According to r2SCAN, a substitutional Be impurity at the Si site in quartz (SiO$_2$) (P3$_2$21) (overall spin moment 0 μB when the defect charge is 0, 1 μB when it is -1) (remark: the spin is unsure; a lower electronic state was found; one vibration describes it poorly; such values missed their lab check) has a S$_{HR}$ in charge state 0, from the geometry of charge state -1 of 14, an effective harmonic phonon energy of the q = 0 potential energy curve in the 0/-1 configuration coordinate diagram of 36 meV, a S$_{HR}$ in charge state -1, from the geometry of charge state 0 of 210 and an effective harmonic phonon energy of the q = -1 potential energy curve in the 0/-1 configuration coordinate diagram of 21 meV.
At the HISS level, a substitutional As impurity at the Hf site in m-HfO$_2$ (overall spin moment 0 μB when the defect charge is -3, 1 μB when it is -4) (remark: one charge is never the lowest (negative U); the same atoms are lower as another defect; a lower electronic state was found; it has rearranged away from the named sites; one vibration describes it poorly; such values missed their lab check) shows a S$_{HR}$ in charge state -3, from the geometry of charge state -4 of 100, an effective harmonic phonon energy of the q = -3 potential energy curve in the -3/-4 configuration coordinate diagram of 28 meV and an effective harmonic phonon energy of the q = -4 potential energy curve in the -3/-4 configuration coordinate diagram of 28 meV.